Calculated properties

Formula & Space group & Case & Theory & Remark & Result \\
\hline
LaIrGe & P6$_{3}$/mmc & - & MS1 & - & mean density of states in a window of roughly ±0.2 eV centred on E$_{F}$ 0.731 states/eV per atom \\
LiHSe & Ama2 & - & r2SCAN & - & wavenumber of the lowest-lying optical phonon at the Brillouin zone centre (negative if imaginary) 80.55 cm^-1; ⟨ε$_{∞}$⟩ 3.259; isotropically averaged refractive index n(λ → ∞) 1.805 \\
TiPd$_{3}$ & I4/mmm & - & r2SCAN & without LO-TO splitting & highest-frequency Γ mode without LO–TO splitting 204 cm^-1 \\
ordered Pb$_{2}$CdS$_{1.5}$Se$_{1.5}$ & C2/m & uniaxial strain ε = +1.5% along [010] & r2SCAN & without LO-TO splitting & highest-frequency Γ mode without LO–TO splitting 207 cm^-1 \\
Nb$_{2}$Pb & I4/mmm & - & SevenNet-0 (machine-learned potential) & - & enthalpy of formation 0.16 eV per atom \\
rock-salt GaN & Fm-3m & +2% uniaxial strain along [001], other dimensions held & LDA & - & strain energy per atom 4.086 meV/atom; σ (uniaxial, tension positive) 6.881 GPa \\
CdMoF$_{6}$ & R-3 & using the ZnMoF$_{6}$ cell parameters & PBEsol & - & wavenumber of the lowest-lying optical phonon at the Brillouin zone centre (negative if imaginary) 113.6 cm^-1 \\
BaOsAsO$_{6}$ & P312 & - & BLYP & not the ground state; doubtful & volume per atom 16.1 Å3/atom \\
Si3Ge2Sn & P3m1 & - & PBEsol & - & enthalpy of formation 0.09 eV per atom \\
BaAu$_{2}$SiTe$_{3}$Se & Cm & using the BaAg$_{2}$SiTe$_{3}$Se cell parameters & r2SCAN & without LO-TO splitting & highest-frequency Γ mode without LO–TO splitting 417 cm^-1 \\
Tl$_{2}$SnMg$_{2}$Te$_{4}$ & C2/m & - & r2SCAN & - & wavenumber of the lowest-lying optical phonon at the Brillouin zone centre (negative if imaginary) 21.97 cm^-1 \\
LiNbSeO6 & R3 & - & r2SCAN & doubtful: two programs disagree under PBEsol & hole effective mass m$_{h}$* harmonically averaged over directions 2.481 mₑ \\
H$_{4}$GeNCl$_{3}$ & R3 & - & rVV10 & doubtful: it relaxed to a cell whose proportions differ from the given one's by over 8% & volume per atom 17.2 Å3/atom \\
CsY$_{2}$TlTe$_{4}$ & P-6m2 & - & MACE-MPA-0 (machine-learned potential) & - & bulk modulus B 27 GPa \\
PdO$_{2}$F & C222$_{1}$ & using the NiO$_{2}$F cell parameters & PBEsol & - & wavenumber of the lowest-lying optical phonon at the Brillouin zone centre (negative if imaginary) 159.3 cm^-1 \\
Mg6HgO7 & R-3m & - & WC & - & enthalpy of formation -2.61 eV per atom \\